First-principles data

antipolar orthorhombic (Pbca) ZrO2 with Ga on 12.5% of the cation sites and compensating vacancies on 3.12% of the O sites, clamped to the polar phase's (001) plane at -2% biaxial strain, in its own lowest orientation, one quasi-random Zr28Ga4O62 cell by HSE06 on r2SCAN+rVV10 geometries (remark: not checked against measurements) -> energy relative to the monoclinic film 50.5 meV per formula unit
Al- and Ta-codoped o-Hf0.5Zr0.5O2 (Pca2₁), Al at 6.25% and Ta at 6.25% of the cation sublattice, epitaxially strained to the (001) plane of the polar phase at +2% biaxial strain, in its own lowest-energy orientation, single Hf14Zr14Al2Ta2O64 SQS by HSE06 on r2SCAN+rVV10 geometries (remark: not checked against measurements) -> energy relative to the monoclinic film 75.5 meV per formula unit
antipolar orthorhombic (Pbca) ZrO2 with La on 6.25% of the cation sites and compensating vacancies on 1.56% of the O sites, clamped to the polar phase's (111) plane at +3% biaxial strain, in its own lowest orientation, one quasi-random Zr30La2O63 cell by r2SCAN+rVV10 (remark: not checked against measurements) -> energy relative to the monoclinic film 25.0 meV per formula unit
lanthanum-doped ZrO2, antipolar orthorhombic phase (Pbca), 12.5% of cation sites doped, 3.12% of oxygen sites vacant as compensation, epitaxially strained to the (111) plane of the polar phase at +2% biaxial strain, in its own lowest-energy orientation, single Zr28La4O62 SQS by r2SCAN+rVV10 (remark: not checked against measurements) -> energy relative to the monoclinic film -25.7 meV per formula unit